Simulation summary

Task: estimate the r²SCAN result for Al$_{4}$PdBa in Cmcm, orthorhombic.
Answer: width of hyperbolic range 0.00 eV and mean interband ε2 from 800 to 2500 nm 47

Task: estimate the r²SCAN result for AlCu$_{3}$ in Immm, orthorhombic.
Answer: width of hyperbolic range 0.00 eV and mean interband ε2 from 800 to 2500 nm 14

Q: What does r²SCAN give for InZnCu$_{2}$S$_{4}$ in I$\bar{4}$2m, tetragonal?
A: The width of hyperbolic range is 0.03 eV and the mean interband ε2 from 800 to 2500 nm is 3.3.

Q: What does r²SCAN give for Sr2PtAg3Sn4 in P-4m2?
A: The width of hyperbolic range is 0.00 eV and the mean interband ε2 from 800 to 2500 nm is 30.

Task: estimate the r²SCAN result for AuLaSr in Cmcm, orthorhombic.
Answer: width of hyperbolic range 0.00 eV and mean interband ε2 from 800 to 2500 nm 38

Task: estimate the r²SCAN result for Ag$_{2}$CuLa$_{2}$ in Amm2, orthorhombic.
Answer: width of hyperbolic range 0.00 eV and mean interband ε2 from 800 to 2500 nm 46

Task: estimate the r²SCAN result for ordered LaIn$_{2.5}$Ga$_{0.5}$ in Amm2, orthorhombic.
Answer: width of hyperbolic range 0.00 eV and mean interband ε2 from 800 to 2500 nm 50

Task: estimate the r²SCAN result for In$_{6}$Au$_{3}$Ba$_{2}$ in P$\bar{6}$2m, hexagonal.
Answer: width of hyperbolic range 0.00 eV and mean interband ε2 from 800 to 2500 nm 44

Q: What does r²SCAN give for Al$_{2}$La$_{8}$Si in C2/m, monoclinic?
A: The width of hyperbolic range is 0.00 eV and the mean interband ε2 from 800 to 2500 nm is 47.

Task: estimate the r²SCAN result for Ga$_{2}$InLa$_{8}$ in C2/m, monoclinic.
Answer: width of hyperbolic range 0.00 eV and mean interband ε2 from 800 to 2500 nm 50

Q: What does r²SCAN give for InAu$_{4}$GeSb$_{2}$ in Fmmm, orthorhombic?
A: The width of hyperbolic range is 0.00 eV and the mean interband ε2 from 800 to 2500 nm is 36.

Task: estimate the r²SCAN result for La3Pt2Ga3 in Cmcm.
Answer: width of hyperbolic range 0.00 eV and mean interband ε2 from 800 to 2500 nm 39

Task: estimate the r²SCAN result for Zn$_{8}$Ir$_{4}$La in I4/mmm, tetragonal.
Answer: width of hyperbolic range 0.00 eV and mean interband ε2 from 800 to 2500 nm 45

Task: estimate the r²SCAN result for Al$_{2}$Ag$_{2}$Ba in P4/nmm, tetragonal.
Answer: width of hyperbolic range 0.00 eV and mean interband ε2 from 800 to 2500 nm 36

Q: What does r²SCAN give for Ni5CuAl2 in I4/mmm?
A: The width of hyperbolic range is 0.00 eV and the mean interband ε2 from 800 to 2500 nm is 47.

Q: What does r²SCAN give for Lu$_{3}$As$_{2}$Se in P$\bar{3}$m1, trigonal?
A: The width of hyperbolic range is 0.00 eV and the mean interband ε2 from 800 to 2500 nm is 4.3.

Q: What does r²SCAN give for SrYAg2 in Amm2?
A: The width of hyperbolic range is 0.00 eV and the mean interband ε2 from 800 to 2500 nm is 38.

Task: estimate the r²SCAN result for CuNi$_{4}$Cr in P4/mmm, tetragonal.
Answer: width of hyperbolic range 0.00 eV and mean interband ε2 from 800 to 2500 nm 62

Q: What does r²SCAN give for Mg6Zn5Sn in Immm?
A: The width of hyperbolic range is 0.00 eV and the mean interband ε2 from 800 to 2500 nm is 38.

Task: estimate the r²SCAN result for Ca2MgZn3 in P63/mmc.
Answer: width of hyperbolic range 0.00 eV and mean interband ε2 from 800 to 2500 nm 44

Task: estimate the r²SCAN+rVV10 result for PdTlSe in C2/m, monoclinic.
Answer: width of hyperbolic range 0.01 eV and mean interband ε2 from 800 to 2500 nm 16

Q: What does r²SCAN give for Sn$_{2}$Pd$_{3}$Ba in P6mm, hexagonal?
A: The width of hyperbolic range is 0.00 eV and the mean interband ε2 from 800 to 2500 nm is 32.

Q: What does r²SCAN give for Pt$_{4}$HfMg$_{3}$ in Pmma, orthorhombic?
A: The width of hyperbolic range is 0.00 eV and the mean interband ε2 from 800 to 2500 nm is 44.

Q: What does r²SCAN give for CuRu$_{2}$Y$_{4}$ in R$\bar{3}$m, rhombohedral?
A: The width of hyperbolic range is 0.00 eV and the mean interband ε2 from 800 to 2500 nm is 38.